Simulation summary

Within rev-vdW-DF2, the decomposition of surface-bound CH₂C(O)CHC(O)O to surface-bound CHC(O)CHC(O)O and hydrogen adatom on Rh(100) (remark: this method missed its lab check) is found to have an activation barrier from the adsorbed reactant of 0.79 eV.
the reaction N2O* → NO* + N* on Mo(110) precovered with 1.8 CH2CHCHCH2 per nm² (1.12 nm² cell) was studied in RPBE//rev-vdW-DF2 (remark: the layer rearranges into a higher form than its reference, and a lower one may exist; an adsorbed state may be short-lived; it may split as it lands; the layer has a lower arrangement that the search missed), where its activation barrier from the adsorbed reactant equals 0.41 eV.
the reaction Ir(Me-amd)(CO)2* → Ir(CO)2* + Me-amd* on Ir(111) precovered with 7.4 Si per nm² (1.61 nm² cell, Me-amd: N,N'-dimethylacetamidinate) was studied in RPBE//rev-vdW-DF2 (remark: the surface itself rearranges; the barrier may be far too high, as the path may not begin at the reactant's lowest pose; the path may rise further; only an estimate, as no saddle converged), where its activation barrier from the adsorbed reactant equals 1.20 eV.
the reaction CH3OH* → CH3* + OH* on Ru(0001) precovered with 1.3 PhEt per nm² (1.59 nm² cell, PhEt: ethylbenzene) was studied in RPBE//rev-vdW-DF2 (remark: only an estimate, as no saddle converged), where its activation barrier from the adsorbed reactant equals 1.32 eV, its reverse activation barrier from the separately adsorbed products equals 1.79 eV and its energy of the transition state relative to the gas-phase reactant equals 1.35 eV.